r2SCAN run on ThNi2H2 in P6/mmm finished: density = 10.33 g/cm³, energy above competing phases = 78 meV/atom, cohesive energy = 4.37 eV/atom, states at Fermi level = 0.46 per eV per atom
HSE06 run on RuTeSe in P213 finished: calculated least direct gap = 1.37 eV
r2SCAN run on plutonium platinum germanide (PuPt4Ge12) in Im-3 finished: volume = 19 Å³ per atom
r2SCAN+D4 run on SbO(OH) in P21 finished: net moment = 0.0 μB per atom
r2SCAN run on Li7SbS6 in R3 finished: volume = 19 Å³ per atom
r2SCAN run on PdZrSe2 in P3m1 finished: electronic permittivity = 20.30, lowest optical vibration at Γ = 90 cm⁻¹, highest vibration at Γ, with the longitudinal shift = 226 cm⁻¹, mean Born charge of Pd = -0.70 e, largest principal refractive index = 4.86
r2SCAN+rVV10 run on SiSeS in Pna21 finished: energy of formation = -0.6 eV per atom
r2SCAN+rVV10 run on sodium lithium zinc telluride (NaLiZnTe2) in P3m1 finished: lowest optical vibration = 55 cm⁻¹, highest vibration at Γ, with the longitudinal shift = 363 cm⁻¹, frequency of Na in step with its own copies = 142 cm⁻¹
PBEsol run on D023 HfAl3 in I4/mmm finished: rise of pressure for each kelvin at fixed volume and 300 K by PBEsol = 3.51 MPa/K
a learned potential, harmonic, on a structure that the potential relaxed and DFT didn't run on RuLu2CF2 in Immm finished: lowest optical phonon at Γ (negative if imaginary) by a learned potential = 74 cm⁻¹, highest phonon at Γ without the LO shift by a learned potential = 806 cm⁻¹, lowest phonon among the waves that double the cell (negative if imaginary) by a learned potential = -80 cm⁻¹, most imaginary phonon (negative, or 0 if there is none) by a learned potential = -80 cm⁻¹, top of the phonon spectrum by a learned potential = 897 cm⁻¹
r2SCAN run on calcium lead mercury fluoride (CaPbHgF6) in P3m1 finished: net moment = 0.0 μB per atom
r2SCAN, of the electrons alone, at long wavelengths run on Li2Si6O13 in Aem2 finished: birefringence = 0.020, refractive index = 1.526
r2SCAN run on magnesium hafnium fluoride (MgHfF6) in R-3 finished: volume = 15 Å³ per atom
r2SCAN+rVV10 run on potassium sodium beryllium fluoride (KNaBe2F6) in P1 (remark: without LO-TO splitting) finished: top optical phonon = 937 cm⁻¹
a learned potential, on a structure that the potential relaxed and DFT didn't run on lanthanum bismuth sulfide (LaBi3S6) in P21/m finished: volume by a learned potential, on a structure that it relaxed and DFT didn't = 24.42 Å³ per atom, formation energy by a learned potential, on a structure that it relaxed and DFT didn't = -0.844 eV per atom, energy above rivals by a learned potential, on a structure that it relaxed and DFT didn't = 19 meV per atom
r2SCAN run on radium lead oxide (Ra3PbO) in Pm-3m finished: energy of formation = -1.4 eV per atom